ordered Ge0.5Si0.5O2 [Pc], neutral germanium-on-silicon antisite, 24-atom cell, from the pure elements
functional: DFT-LDA
formation energy: 3.63 eV

orthorhombic CrB, neutral chromium vacancy, 24-atom cell, Cr-rich
functional: GGA-PBEsol
formation energy: 2.67 eV

ordered Ga0.5Al0.5P0.5As0.5 [Pmm2], neutral interstitial oxygen, 32-atom cell, from the pure elements
functional: DFT-LDA
remark: doubtful: it includes the strain energy of another functional's geometry
formation energy: -2.40 eV

ordered Ge2.5Si0.5N4 [Pm], neutral germanium vacancy (site 3 of 5), 28-atom cell, from the pure elements
functional: PBE+D3(BJ)
remark: doubtful: it includes the strain energy of another functional's geometry
formation energy: 8.98 eV

CuPt-ordered In0.5Ga0.5Sb, neutral gallium vacancy, 28-atom cell, from the pure elements
functional: SevenNet-0 (machine-learned potential)
formation energy: 1.16 eV

ordered Hf0.8Ti0.2N [I4/mmm], neutral interstitial oxygen, 50-atom cell, from the pure elements
functional: r²SCAN
remark: doubtful: it includes the strain energy of another functional's geometry
formation energy: -0.28 eV

ordered W0.5Mo0.5Si2 [P2], neutral molybdenum vacancy (site 1 of 3), 36-atom cell, from the pure elements
functional: GGA-PBE
remark: doubtful: it includes the strain energy of another functional's geometry
formation energy: 2.73 eV

ordered Hf0.5Ti0.5Se2 [P-3m1], neutral titanium vacancy, 24-atom cell, from the pure elements
functional: r²SCAN
remark: doubtful: it includes the strain energy of another functional's geometry
formation energy: 6.42 eV

CrN [I4/mmm], neutral chromium vacancy, 32-atom cell, Cr-rich
functional: SevenNet-l3i5 (machine-learned potential)
formation energy: 0.12 eV

Ga6PSb5 [P1], neutral antimony vacancy (site 3 of 5), 24-atom cell, from the pure elements
functional: r²SCAN
remark: doubtful: it includes the strain energy of another functional's geometry
formation energy: 2.50 eV

BaSrNb2O6 [P4/mmm], neutral Nb vacancy, 30-atom cell, from the pure elements
functional: GGA-PBE
remark: doubtful: it includes the strain energy of another functional's geometry
formation energy: 2.38 eV

Al2Ir [P4/mmm], neutral Ir vacancy, 24-atom cell, Ir-rich
functional: GGA-PBE
formation energy: 2.50 eV

ordered W0.25Mo0.75Se0.75Te1.25 [Pm], neutral selenium vacancy (next to 2 Mo and 1 W), 24-atom cell, from the pure elements
functional: PET-OMat-S (machine-learned potential)
remark: doubtful: it includes the strain energy of another functional's geometry
formation energy: 1.89 eV

HfN [I4/mmm], neutral interstitial oxygen, under +0.75% of biaxial strain in the (001) plane, 32-atom cell, N-rich
functional: MACE-MPA-0 (machine-learned potential)
formation energy: -1.09 eV

GeSi5 [I-4m2], neutral interstitial germanium, 30-atom cell, Ge-rich
functional: GGA-PBE
formation energy: 3.70 eV

willemite-II Si3N4 [I-43d], neutral H interstitial, 28-atom cell, N-rich
functional: PBE+D3(BJ)
remark: doubtful: it includes the strain energy of another functional's geometry
formation energy: 3.15 eV